First-principles data

[r2SCAN with a full core hole] amorphous InGaZnO4 quenched at 270 K/ps, O atom (neighbours Ga at 1.83 Å (which has 4 O), Zn at 1.93 Å (4 O), In at 2.10 Å (5 O)), defect-free quenched configuration #1, spectral broadening 1 eV, measured ZnO peak used as the energy calibration standard (remark: not checked against measurements; a learned potential made the glass): peak cross-section of the O K-edge absorption (1st of 2 peaks) = 0.94 Mb, peak cross-section of the O K-edge absorption (2nd of 2 peaks) = 1.07 Mb